First-principles data

amorphous Al2O3 with 7.2 F per nm², etch step HCl(g) → Cl (on 1 Al) + H (on 1 O) (HCl splitting its H-Cl bond, starting over Al and O), 1.11 nm² cell by r2SCAN+rVV10 (remark: one patch of a glass that a learned potential made; the surface is metastable, as it has a lower form) => Cl-H distance at the transition state (a bond that the reaction breaks) 1.45 Å, lower bound on the transition state's imaginary frequency 509 cm-1
amorphous SiC:H with a hydrogen content of 42 at.% (simulation cell Si40C44H60), reaction Si-Si + NH3 → Si-NH2 + H-Si of one molecule with one Si-Si bond, at a representative 2.33 Å Si–Si bond, attacked Si coordinated by 1 H, 1 C and 2 Si, leaving Si by 3 C and 1 Si at 99°, 103° and 114° to the bond by r2SCAN+rVV10 (remark: the glass is a bond-switching model) => zero-point correction to the transition-state energy (relative to the free gas and the empty glass) -0.06 eV
the gas-phase reaction AlMe2(hmds) → AlMe2 + hmds, hmds: bis(trimethylsilyl)amido by a collision-limit estimate on ωB97M(2)//PBE0-D3(BJ) (remark: not checked against measurements) => log10 of an upper bound on the high-pressure rate constant in s⁻¹ (200 °C) -32.3, log10 of an upper bound on the high-pressure rate constant in s⁻¹ (300 °C) -23.1, log10 of an upper bound on the high-pressure rate constant in s⁻¹ (400 °C) -16.7
Ni3Si in Pm-3m, r2SCAN structure by LAK => ballistic conductance per area (across the (001) plane) 0.313 ×10¹⁵ S/m², ballistic conductance per area (across the (110) plane) 0.348 ×10¹⁵ S/m², ballistic conductance per area (across the (111) plane) 0.351 ×10¹⁵ S/m²
gas-phase dissociative ionization e⁻ + ZnH(NEtMe) → ZnH⁺ + NEtMe + 2 e⁻ by PBE0-D3(BJ)//ωB97X-D3(BJ) (remark: not checked against measurements) => thermochemical threshold energy at 0 K 10.76 eV
elementary step N2H4* + O* → NH2NH* + OH* on Ru(10-11) by rev-vdW-DF2 (remark: the barrier may be too low, as DFT didn't follow the whole path) => N-H distance in the transition state (breaking bond) 1.31 Å, H-O distance in the transition state (forming bond) 1.20 Å, magnitude of the transition state's imaginary frequency (rigid slab) 1040 cm-1, net Bader charge on the adsorbate in the transition state -0.72 e, zero-point correction to the forward barrier -0.14 eV
bilayer of GaSe-type In2SSe (Se-In-In-S from the bottom) on InSe in AbbA AbbA stacking, stacking listed bottom to top, anions in uppercase, layers strained to a common in-plane lattice constant by HSE06-D3(BJ) on r2SCAN+rVV10 geometries (remark: not checked against measurements; sensitive to the layer spacing, which this method didn't relax) => energy relative to AbbA BccB stacking 131.89 meV per unit cell
AlN(10-10) (clean surface), reacted HF (split into F (on Al) and H (on N)), adsorbate coverage of 1.08 per nm² by r2SCAN on r2SCAN+rVV10 geometries (remark: other products may be lower) => shift of the vacuum level by the adsorbate (relative to the adsorbate-free surface) 0.47 eV
aqueous [Zr(OH)3(H2O)3]⁺, octahedral, singlet by ωB97M-V/SMD//B3LYP-D4 with 12 explicit outer waters => mean total intrinsic atomic orbital charge on the outer waters 0.36 e
lithium niobate in #161, LiNbO3 structure, sheared on the (01-12) plane in the [0-111] direction, all other stresses zero by DFT-r2SCAN => strain normal to the plane (at 1.4% shear strain) 0.0 %, strain normal to the plane (at 3.5% shear strain) 0.2 %, strain normal to the plane (at 7% shear strain) 0.6 %, strain normal to the plane (at 10.5% shear strain) 1.4 %, strain normal to the plane (at 14% shear strain) 2.9 %, strain normal to the plane (at 15.8% shear strain) 4.2 %
InGaZnO4 in a low-density amorphous state at 5.53 g/cm³, O atom (neighbours Zn at 1.87 Å (which has 4 O), Zn at 1.89 Å (4 O), In at 2.12 Å (5 O); 2.62 Å from the defect) at interstitial H (charge 0; as H on metal; nearest metals Zn at 1.7 Å, In at 2.4 Å, Zn at 2.7 Å, Zn at 3.0 Å and Zn at 3.8 Å) by HSE06 on r2SCAN geometries (remark: a learned potential made the glass; the structure isn't a minimum in HSE06; this form is never the stable one in HSE06) => isotropic ¹⁷O hyperfine coupling -21.1 MHz, principal ¹⁷O hyperfine value (smallest in size) 3.4 MHz, principal ¹⁷O hyperfine value (middle in size) 3.7 MHz, principal ¹⁷O hyperfine value (largest in size) -70.5 MHz
silicon–hydrogen bond cleavage by the OH⁻ ion in water for silicon modeled as a SiH(SiH3)2-H cluster, 4 added explicit waters, c(etchant) = 1 mol/L, associative path instead of the lowest path located by PBE0-D3(BJ)/SMD//B3LYP-D4 (remark: this method missed its lab check) => Gibbs energy barrier at 25 °C (largest rise from the reactants or any minimum reached first) 70.3 kJ/mol
an isolated pair of neutral Cu and Rb atoms, lowest electronic state found, positive if the Rb end is positive by scalar-relativistic r2SCAN => dipole moment (0.25 Å apart) 7.57 D, dipole moment (0.3 Å apart) 4.75 D, dipole moment (0.35 Å apart) 4.70 D, dipole moment (0.4 Å apart) 4.06 D, dipole moment (0.45 Å apart) 2.63 D, dipole moment (0.5 Å apart) 1.94 D
bare amorphous HfO2, reaction Hf* + 4 CF3COOH(g) → Hf vacancy holding 4 H + Hf(CF3COO)4(g) at a top Hf atom (originally bonded to 5 O), 1.19 nm² cell by rev-vdW-DF2//r2SCAN+rVV10 (remark: r2SCAN+rVV10 missed its lab check on which materials etch; one patch of a glass that a learned potential made) => overall reaction energy per atom removed -2.82 eV
bixbyite indium oxide, substitutional Se impurity at the O site (Se_O), with 1 × 10²⁰ cm⁻³ of charge-neutral defects by r2SCAN + T-matrix and Boltzmann transport (remark: this method missed its lab check) => reduction of the lattice thermal conductivity at 300 K 21 %, added thermal resistivity at 300 K 19 m K/kW
reaction MoCl5(g) + SiH2Cl2(g) → Mo(SiHCl2)Cl4(g) + HCl(g) by r2SCAN-D4//ωB97X-D3(BJ) (remark: not checked against measurements) => reaction enthalpy at 298 K 49.7 kJ/mol
HfIr3B4 in #176, geometry optimized at the r²SCAN level by LAK + Boltzmann transport with a constant mean free path (remark: the same calculation in r2SCAN missed its lab check; so anisotropic that a polycrystal's value can lie far from the mean) => ordinary weak-field Hall coefficient at 295 K (negative if electron-like) (field along a) -6.75 ×10⁻¹⁰ m³/C, ordinary weak-field Hall coefficient at 295 K (negative if electron-like) (field along c) 0.110 ×10⁻¹⁰ m³/C, ordinary weak-field Hall coefficient at 295 K (negative if electron-like) (averaged over directions) -4.46 ×10⁻¹⁰ m³/C
product complex of the gas-phase reaction Zr(N(CH3)2)4 + HOSiH2OSiH2OH → Zr(OSiH2OSiH2OH)(N(CH3)2)3 + HN(CH3)2, singlet; second reactant: a molecular model of a pair of neighbouring silanols; surface modeled: silica by ωB97X-D3(BJ) => entropy at 298 K and 1 bar relative to the separated reactants -220.1 J/(mol K), total Hirshfeld charge on the first reactant's atoms 0.32 e
indium phosphide, interstitial Mn atom (Mn_i), growth conditions chosen to minimise the dopant's formation energy, Mn chemical potential -0.64 eV referenced to the element by r2SCAN+rVV10 with HSE06 band edges (remark: a lower state may be missing; not checked against measurements) => formation energy with Fermi level at valence band top (charge +2) -0.22 eV, formation energy with Fermi level at valence band top (charge +1) 1.18 eV, formation energy with Fermi level in mid gap 1.20 eV
the gas-phase dissociative ionization e⁻ + MgBr(NH2) → Mg(NH2)⁺ + Br + 2 e⁻ by B2GP-PLYP-D3(BJ)//ωB97X-D3(BJ) (remark: not checked against measurements) => thermochemical threshold energy at 0 K 11.31 eV
gas-phase reaction [BCl2(OEt)]2 → 2 BCl2(OEt) by PBE0-D3(BJ) (remark: not checked against measurements) => dissociation enthalpy at 298 K 42.0 kJ/mol, reaction entropy at 298 K and 1 bar 219 J/(mol K)
Rh(C2H5)F5 on Rh(111) by r2SCAN+rVV10//rev-vdW-DF2 (remark: the same calculation in rev-vdW-DF2 missed its lab check; the energy of spin polarization is rev-vdW-DF2's; some starts fell apart, so it may be short-lived; the slab's lower magnetic state isn't used) => formation energy (against Rh(s), CH4(g), HF(g) and H2(g)) 2.73 eV
amorphous indium gallium zinc oxide with an atomic ratio of In:Ga:Zn = 2:1:1, In atom (bonded to 6 O at 2.17 to 2.59 Å), defect-free quenched configuration #7 by r2SCAN with semicore states (remark: such values missed their lab check, which had only other elements; a learned potential made the glass) => quadrupole coupling C_Q of ¹¹⁵In 178 MHz
amorphous Ga2O3, O atom (bonded to 3 Ga; 3.33 Å from the defect) at an O vacancy (charge +2; the missing O was bonded to 3 Ga; nearest metals Ga at 2.1 Å, Ga at 2.4 Å, Ga at 3.0 Å, Ga at 3.2 Å and Ga at 3.5 Å) by DFT-r2SCAN (remark: not checked against measurements; a learned potential made the glass; the structure isn't a minimum in HSE06; includes a lasting rearrangement of the glass; without the cell's charged background, about 0.2 eV higher per unit of positive charge; with the core hole its sign may differ) => initial-state O 1s binding-energy shift (relative to its element's mean in the defect-free film) 0.19 eV, initial-state O 1s binding-energy shift (relative to the same atom without the defect) -0.02 eV